First-principles data

Compound, Symmetry, Case, Theory, Average electron effective mass [m₀]
CaZn2O3, "Immm, orthorhombic", -, HSEsol, 0.32
C7H3F2N, "P2_1/m, monoclinic", pressure: 4 GPa, LDA, 3.83